[r²SCAN+U+rVV10] FeSnSe₂O₆ in P-1, no. 2: E_f = -1.3 eV/atom
[r²SCAN+rVV10] HgCdGeSiP₄(1 0 1) slab in I-4, no. 82 (remark: may be polar): E_surf = 1.0 J m-2